First-principles data

Cd1 O6 Sn5, 2D form, isotropic in-plane strain of -1.6% by DFT (r2SCAN) (remark: doubtful) => electron affinity 3.4 eV
Se1 Sn1 Te1, 2D form by hybrid DFT (HSE06) => electron affinity 5.6 eV